Within r²SCAN+rVV10, the midway stacking between AbBcBbA BcCaCcB and AbBcBbA CaAbAaC of a parallel MoSi2N4 bilayer (under a vertical pressure of 8 GPa, sites lettered from the bottom, anions in capitals) (remark: not checked against measurements) is found to have an energy (enthalpy) relative to AbBcBbA BcCaCcB stacking of 38.20 meV per unit cell and an interlayer spacing between the facing atomic planes of 2.667 Å.